Computed values

When Dy₃CS₂ (#12) (spin-orbit: if heavy) is calculated with r2SCAN meta-GGA, the α²F-weighted log-average phonon energy from r2SCAN, including any correction for SOC is 21.0 meV and the λ⟨ω²⟩ is 313 meV².

We ran r2SCAN meta-GGA on ordered Sr₀.₅Ca₀.₅Si₂ (#119) (spin-orbit: if heavy) and found that its α²F-weighted log-average phonon energy from r2SCAN, including any correction for SOC is 20.8 meV, its r2SCAN London penetration depth λL in the clean limit, including any SOC correction is 60 nm, its intrinsic coherence length ξ0 (r²SCAN, SOC-corrected where applicable) is 2012 nm and its product λ⟨ω²⟩ of EPC constant and mean square phonon frequency in r2SCAN, with any SOC correction is 272 meV².

When Sr₂CaRh (#62) (spin-orbit: if heavy) is calculated with r2SCAN meta-GGA, the α²F-weighted log-average phonon energy from r2SCAN, including any correction for SOC is 8.3 meV and the λ⟨ω²⟩ is 16.8 meV².

We ran r2SCAN meta-GGA on Ho₃O₂Se (#164) (spin-orbit: if heavy) and found that its α²F-weighted log-average phonon energy from r2SCAN, including any correction for SOC is 15.1 meV, its r2SCAN London penetration depth λL in the clean limit, including any SOC correction is 65 nm, its intrinsic coherence length ξ0 (r²SCAN, SOC-corrected where applicable) is 62 nm, its spread of the SC gap Δ(k) over the FS (r2SCAN, incl. any SOC correction) is 45 % and its product λ⟨ω²⟩ of EPC constant and mean square phonon frequency in r2SCAN, with any SOC correction is 408 meV².

We ran r2SCAN meta-GGA on NdRhCu (#62) (spin-orbit: if heavy) and found that its α²F-weighted log-average phonon energy from r2SCAN, including any correction for SOC is 10.6 meV and its product λ⟨ω²⟩ of EPC constant and mean square phonon frequency in r2SCAN, with any SOC correction is 45 meV².

When Sc₄TiN₅ (#87) (spin-orbit: if heavy) is calculated with r2SCAN meta-GGA, the α²F-weighted log-average phonon energy from r2SCAN, including any correction for SOC is 38.9 meV, the r2SCAN London penetration depth λL in the clean limit, including any SOC correction is 57 nm, the intrinsic coherence length ξ0 (r²SCAN, SOC-corrected where applicable) is 4502 nm and the product λ⟨ω²⟩ of EPC constant and mean square phonon frequency in r2SCAN, with any SOC correction is 748 meV².

We ran r2SCAN meta-GGA on V₂Al₃ (#83) (spin-orbit: if heavy) and found that its α²F-weighted log-average phonon energy from r2SCAN, including any correction for SOC is 24.0 meV, its r2SCAN London penetration depth λL in the clean limit, including any SOC correction is 67 nm, its intrinsic coherence length ξ0 (r²SCAN, SOC-corrected where applicable) is 289 nm, its spread of the SC gap Δ(k) over the FS (r2SCAN, incl. any SOC correction) is 44 % and its product λ⟨ω²⟩ of EPC constant and mean square phonon frequency in r2SCAN, with any SOC correction is 347 meV².

We ran r2SCAN meta-GGA on Ti8CN3 (Cmmm) (spin-orbit: if heavy) and found that its α²F-weighted log-average phonon energy from r2SCAN, including any correction for SOC is 32.6 meV and its λ⟨ω²⟩ is 492 meV².

When YMg₂In₃ (#123) (spin-orbit: if heavy) is calculated with r2SCAN meta-GGA, the α²F-weighted log-average phonon energy from r2SCAN, including any correction for SOC is 11.5 meV, the r2SCAN London penetration depth λL in the clean limit, including any SOC correction is 50 nm, the intrinsic coherence length ξ0 (r²SCAN, SOC-corrected where applicable) is 4259 nm and the product λ⟨ω²⟩ of EPC constant and mean square phonon frequency in r2SCAN, with any SOC correction is 85 meV².

We ran r2SCAN meta-GGA on NdRu₂B₂ (#70) (spin-orbit: if heavy) and found that its α²F-weighted log-average phonon energy from r2SCAN, including any correction for SOC is 19.5 meV, its London penetration depth λL in the clean limit is 84 nm, its intrinsic coherence length ξ0 (r²SCAN, SOC-corrected where applicable) is 316 nm, its spread of the SC gap Δ(k) over the FS (r2SCAN, incl. any SOC correction) is 82 % and its product λ⟨ω²⟩ of EPC constant and mean square phonon frequency in r2SCAN, with any SOC correction is 507 meV².

We ran r2SCAN meta-GGA on Sc2TiN3 (P-3m1) (spin-orbit: if heavy) and found that its α²F-weighted log-average phonon energy from r2SCAN, including any correction for SOC is 39.9 meV, its r2SCAN London penetration depth λL in the clean limit, including any SOC correction is 53 nm, its intrinsic coherence length ξ0 (r²SCAN, SOC-corrected where applicable) is 1659 nm and its product λ⟨ω²⟩ of EPC constant and mean square phonon frequency in r2SCAN, with any SOC correction is 821 meV².

When Sr2ZnGeSi2 (Pmm2) (spin-orbit: if heavy) is calculated with r2SCAN meta-GGA, the α²F-weighted log-average phonon energy from r2SCAN, including any correction for SOC is 14.3 meV, the r2SCAN London penetration depth λL in the clean limit, including any SOC correction is 69 nm, the intrinsic coherence length ξ0 (r²SCAN, SOC-corrected where applicable) is 325 nm, the spread of the SC gap Δ(k) over the FS (r2SCAN, incl. any SOC correction) is 62 % and the product λ⟨ω²⟩ of EPC constant and mean square phonon frequency in r2SCAN, with any SOC correction is 212 meV².

When NiZnAl₄ (#140) (spin-orbit: if heavy) is calculated with r2SCAN meta-GGA, the α²F-weighted log-average phonon energy from r2SCAN, including any correction for SOC is 21.4 meV, the r2SCAN London penetration depth λL in the clean limit, including any SOC correction is 46 nm, the intrinsic coherence length ξ0 (r²SCAN, SOC-corrected where applicable) is 2563 nm and the product λ⟨ω²⟩ of EPC constant and mean square phonon frequency in r2SCAN, with any SOC correction is 272 meV².

We ran r2SCAN meta-GGA on Ti₃C₂N (#164) (spin-orbit: if heavy) and found that its α²F-weighted log-average phonon energy from r2SCAN, including any correction for SOC is 45.8 meV, its product λ⟨ω²⟩ of EPC constant and mean square phonon frequency in r2SCAN, with any SOC correction is 945 meV² and its Bc(0 K) is 0 mT.